Q: What does r2SCAN+rVV10 give for an isolated Sn adatom on Ta(100)?
A: The nearest Ta neighbor distance in the transition-state geometry of the most favorable hop is 2.74 Å, the adatom height at the transition state of the easiest hop, relative to the clean surface's outermost atom is 1.95 Å, the net Bader charge at the saddle point of the lowest-energy hopping path is -0.43 e and the magnitude of the adatom's Hirshfeld magnetic moment (spin only) at the easiest hop's transition state is 0.00 μB.